## tetragonal RhTcV$_6$(211) surface in I4/mmm
r2SCAN results
E$_{surf}$: 3.29 J/m^2